Simulation summary

At the HSE06 level, tetragonal O7 Ra3 Sn2 (space group I4/mmm) shows a calculated energy gap of 3.05 eV.
At the r2SCAN+rVV10 level, rhombohedral Li6 Pb1 Tl1 (space group R-3m) (remark: 34% if the elements aren't told apart) shows a largest {hkl} Wulff area fraction of 24 %.
At the r2SCAN level, a (011)-oriented surface of orthorhombic N1 Ni1 Zr3 (space group Cmcm) (without spin polarization) shows a work function φ of 3.55 eV.
At the r2SCAN level, a (111)-oriented surface of orthorhombic Ta1 W2 (space group Fmmm) shows a work function φ of 4.43 eV.
At the r2SCAN level, MgHf15Ge16 (space group Cm) shows a shear elastic modulus of 64 GPa and a tensile modulus of 164 GPa.
According to r2SCAN, γ-Bi2Sn2O7 has a bulk elastic modulus of 176 GPa.
At the DD-r2SCANH level, orthorhombic C4 N6 (space group Cmce) shows a bandgap difference (lowest direct − fundamental, DD-r2SCANH) of 0.00 eV.
At the r2SCAN level, monoclinic Cd1 Cu2 Ge1 Se3 Te1 (space group Cm) shows an energy cost of the most favourable interchange of two atoms of different species of 0.28 eV.
At the r2SCAN level, monoclinic Sb1 Sc6 Se3 (space group P2_1/m) shows a theoretical density of 4.66 g/cm^3, a decomposition energy (negative if stable) of 94 meV/atom, a cohesive energy Ec of 4.71 eV per atom and a DOS(EF) of 0.61 per eV per atom.
At the r2SCAN level, hexagonal Hf1 Zr7 (space group P-6m2) shows a weighted surface energy γ̄ (Wulff shape) of 1.82 J/m², a largest {hkl} Wulff area fraction of 44 %, a flatness of the equilibrium crystal shape of 1, a crystal elongation from the Wulff construction of 1.07, an equilibrium crystal shape (ECS) sphericity Ψ of 0.97 and a formation energy E_f of 5 nm NPs of 0.340 eV per atom.
At the r2SCAN level, hexagonal Po1 Ti1 (space group P6_3/mmc) shows a bulk elastic modulus of 51 GPa.
At the PBEsol level, rhombohedral As2 C3 Zr5 (space group R-3m) shows an enthalpy of formation of -1.04 eV per atom.
At the r2SCAN level, Cu2HgGeTeSe3 (space group Cm) shows an enthalpy of formation of -0.25 eV per atom.
At the RPBE level, a (001)-oriented surface of orthorhombic Ge2 Mo1 (space group Pnma) shows a surface formation energy of 1.36 J/m².
At the r2SCAN level, a (11-1)-oriented surface of monoclinic Al1 Cd2 Cu1 S4 (space group Cm) shows a surface formation energy of 0.41 J/m².
At the r2SCAN level, orthorhombic Ag24 Co1 Sn7 (space group Imm2) shows a V/N of 18.5 Å3/atom.
According to r2SCAN+rVV10, orthorhombic S3 Sn1 Zr1 (space group Pnma) has a shear elastic modulus of 20 GPa and a tensile modulus of 51 GPa.
According to r2SCAN, CaCl2 (space group Pbca) has a calculated min. direct gap of 6.18 eV. When CaCl2 (Pnnm) is measured, the band gap is 10.5 eV (single crystal, XPS and quantum yield).
At the r2SCAN level, a (100)-oriented surface of tetragonal B2 Co5 Ga1 Ti2 (space group P4/mbm) shows a surface formation energy of 2.76 J/m².
At the r2SCAN, against HSE06's band edges level, Rh on V's site in scheelite-type YVO4 (space group I41/a) shows a position of the defect's donor level below E_CBM of 2.60 eV, an acceptor ionisation energy (EA − EV) of 2.45 eV and a deepest defect transition level, from the nearer of the VBM and CBM of 1.94 eV.
At the r2SCAN level, orthorhombic As3 Ni3 Zr2 (space group Pnma) shows a V/N of 15.4 Å3/atom.
According to PBE0, CoAl24B7N32 (space group P1) has a calculated energy gap of 2.76 eV.
According to HSE06, orthorhombic O4 S1 Zn1 (space group Pnma) has a calculated min. direct gap of 6.32 eV.
At the HSE06 level, monoclinic Au1 O16 Si7 (space group C2) shows a calculated energy gap of 1.08 eV.
At the r2SCAN level, X2-Y2SiO5 (space group C2/c) shows a theoretical density of 4.43 g/cm^3, a decomposition energy (negative if stable) of -36 meV/atom and a cohesive energy Ec of 7.04 eV per atom. In experiments on Y2SiO5 (C2/c), the density is 4490 kg/m³ (I2/a setting).
At the r2SCAN+rVV10 level, orthorhombic Cu1 Hf2 Se5 Tl1 (space group Cmcm) shows an enthalpy of formation of -1.19 eV per atom.
At the r2SCAN level, a (0001)-oriented surface of hexagonal Mg1 Ni3 P4 Rh3 (space group P-6m2) (remark: on the MgRh3P side of (0001), C next to Mg and Rh, H to Rh) shows an adsorption energy ΔE_ads of CH4 dissociated into neighboring fragments, calculated with r2SCAN of -0.04 eV.
At the PBEsol level, tetragonal Cd9 Mg2 Sr1 (space group I4_1/amd) shows a V/N of 22.3 Å3/atom.
According to r2SCAN, wurtz-stannite Ag2CdGeS4 has a direction-averaged CLTE at 300 K (full QHA with r2SCAN) of 7.2 ×10⁻⁶ K⁻¹ and an absolute ratio of negative- to positive-Grüneisen mode contributions to thermal expansion at 300 K, calculated with r²SCAN of 30 %.
At the r2SCANh level, orthorhombic La1 Mo8 O48 Sc15 (space group Fmm2) shows an enthalpy of formation of -3.04 eV per atom.
According to r2SCAN+rVV10, the (011) surface of ThMoSn2 (space group Pnma) has a surface formation energy of 1.14 J/m².
According to r2SCAN, a (201)-oriented surface of orthorhombic B2 Os1 Sc1 (space group Pnma) has a work function φ of 4.02 eV.